Calculations on Li5PO (space group C2/m, no. 12) with r2SCAN+rVV10 yield a density of 1.68 g/cm3, an energy above the convex hull of competing phases of 35 meV/atom and an E_coh of 3.35 eV atom⁻¹. Calculations on Mg3Sc3LiSi2 (space group P-62m, no. 189) with PBE yield a density of 2.57 g/cm3, an E_coh of 3.42 eV atom⁻¹ and an electronic DOS g(E_F) of 0.60 per eV per atom. Calculations on HgBr2 (mercuric bromide) (space group P4_2/mnm, no. 136) with r²SCAN yield a density of 5.86 g/cm3, an energy above the convex hull of competing phases of 27 meV/atom and an E_coh of 1.58 eV atom⁻¹. When HgBr2 (Cmc21) is measured, the density is 6.05 g/cm³ (298 K) and the cohesive energy is 1.57 eV per atom (heats of formation). Calculations on BaSnF6 (barium hexafluorostannate) (space group R-3, no. 148) with r2SCAN+rVV10 yield a density of 5.41 g/cm3, an energy above the convex hull of competing phases of -121 meV/atom and an E_coh of 4.80 eV atom⁻¹. With r²SCAN, we obtain for Sr2TiReO6 (space group Fm-3m) a density of 6.86 g/cm3 and an E_coh of 6.18 eV atom⁻¹. Calculations on ZrCaTeO6 (space group Pc, no. 7) with r²SCAN yield a density of 4.98 g/cm3, an energy above the convex hull of competing phases of 74 meV/atom and an E_coh of 5.50 eV atom⁻¹. Calculations on Mn4Zn3Al (space group Im-3m) with r²SCAN yield a density of 6.42 g/cm3, an E_coh of 2.74 eV atom⁻¹ and an electronic DOS g(E_F) of 0.515 per eV per atom. With r2SCAN+U, we obtain for Ni5Mn2O8 (space group Immm) a density of 5.94 g/cm3 and an energy above the convex hull of competing phases of 28 meV/atom. Calculations on MgAgAl (space group Cmcm) with r²SCAN yield a density of 4.89 g/cm3, an energy above the convex hull of competing phases of -11 meV/atom, an E_coh of 2.88 eV atom⁻¹ and an electronic DOS g(E_F) of 0.21 per eV per atom. With r2SCAN+rVV10, we obtain for BiLa2TeI (space group R3m, no. 160) a density of 6.12 g/cm3, an energy above the convex hull of competing phases of 115 meV/atom and an E_coh of 4.50 eV atom⁻¹. Calculations on forsterite (magnesium orthosilicate) (space group Pnma, no. 62) with r²SCAN yield a density of 3.23 g/cm3, an energy above the convex hull of competing phases of -28 meV/atom and an E_coh of 5.86 eV atom⁻¹. In experiments on it, the density is 3.222 g/cm³ (forsterite, 298 K, specific gravity). Calculations on Mn6ScGe6 (space group Immm, no. 71) with r²SCAN yield a density of 7.32 g/cm3, an E_coh of 3.86 eV atom⁻¹ and an electronic DOS g(E_F) of 0.398 per eV per atom. With r2SCAN+U, we obtain for Ba2NiWO6 (space group Fm-3m) a density of 7.70 g/cm3 and an energy above the convex hull of competing phases of -31 meV/atom. Calculations on cubic Laves phase cerium dialuminide with PBE yield a density of 5.11 g/cm3, an energy above the convex hull of competing phases of -74 meV/atom, an E_coh of 4.20 eV atom⁻¹ and an electronic DOS g(E_F) of 2.08 per eV per atom. In the lab, CeAl2 (Fd-3m) shows a density of 4.924 g/cm³ (X-ray density). With r2SCAN+U, we obtain for NiTlCl3 (space group Pm-3m, no. 221) a density of 5.40 g/cm3 and an energy above the convex hull of competing phases of 43 meV/atom. With r²SCAN, we obtain for Ni2Mg5O8 (space group Immm, no. 71) a density of 4.24 g/cm3, an energy above the convex hull of competing phases of 0 meV/atom and an E_coh of 5.07 eV atom⁻¹.